DFT results

PET-OMat-S (machine-learned potential) run on Hg2Cd3S4Se (R3m, #160) finished: average volume per atom = 27.2 Å^3/atom
N12 run on NbCo2Zn (Fm-3m, #225), +2.4% biaxial strain in the (001) plane finished: near-Fermi-level density of states (DOS, window half-width ≈ 0.2 eV) = 0.795 states/eV per atom, average Fermi velocity = 2.235 10⁵ m/s, DOS spin polarization near EF = 21.50 %, maximum site-projected spin moment = 0.365 Bohr magnetons, strain energy Es = 7.625 meV per atom, ⟨σ∥⟩ (tension positive) = 4.555 GPa
DFT (LDA) run on L12 TiPt3, at 12 GPa finished: lowest optical-branch frequency at the BZ center (negative for an imaginary mode) = 119.7 cm-1
DFT-r2SCAN run on WAlS4 (C2/m, #12) finished: formation energy = -0.80 eV/atom
DFT-HSE06 run on RbK5P2 (P3m1), -0.75% biaxial strain in the (0001) plane finished: lattice parameter along the a axis = 5.673 Å, lattice parameter c = 10.25 Å, crystal density = 1.994 g cm⁻³, mean distance to the closest neighbouring atom = 3.333 Å, minimum first-shell distance around K = 3.275 Å, largest K–ligand distance in the first coordination shell = 3.728 Å
DFT-PBEsol run on SnTiF6 (Fm-3m, #225) (remark: without LO-TO splitting) finished: top zone-centre optical mode = 608 cm-1
LDA+U run on SrV2PdS8 (P-3) finished: K0 = 50 GPa
DFT-PBEsol run on Ba2IrNiO6 (Fm-3m), +2% biaxial strain in the (001) plane finished: lowest optical-branch frequency at the BZ center (negative for an imaginary mode) = 102.3 cm-1
DFT-r2SCAN run on zinc-blende CdTe (F-43m, #216), +3.38% shear strain between [001] and [110] finished: mean distance to the closest neighbouring atom = 2.831 Å, minimum first-shell distance around Cd = 2.831 Å, largest Cd–ligand distance in the first coordination shell = 2.850 Å
DFT-PBEsol run on ScIn2N3 (P3m1, #156) finished: calculated electronic band gap = 0.71 eV
DFT-HSE06 run on CoPd3Ni4 (P4/mmm, #123) (remark: doubtful: the cell isn't fully relaxed) finished: calculated electronic band gap = 0.00 eV
PET-OMat-S (machine-learned potential) run on In6Al2N5As3 (Cm, #8) finished: K0 = 89 GPa
DFT-PBEsol run on Hf2TiMnAl3 (P6mm, #183), +1% uniaxial strain along [11-20] (remark: without LO-TO splitting) finished: top zone-centre optical mode = 496 cm-1
DFT-r2SCAN run on ScZrRuRh (P4mm) finished: average volume per atom = 17.0 Å^3/atom
DFT-PBEsol run on HfVCN (Pmn2_1, #31) finished: near-Fermi-level density of states (DOS, window half-width ≈ 0.2 eV) = 0.338 states/eV per atom, G_Hill = 105.5 GPa, aggregate Young's modulus Y (VRH) = 277.3 GPa, Poisson's ratio νH in the Hill approximation = 0.314, speed of sound (longitudinal, polycrystalline) = 6.251 km/s, transverse sound velocity vt of the polycrystalline aggregate = 3.256 km/s
DFT (LDA) run on TaW3CN3 (Pmm2, #25), on the lattice of VW3CN3 finished: near-Fermi-level density of states (DOS, window half-width ≈ 0.2 eV) = 0.340 states/eV per atom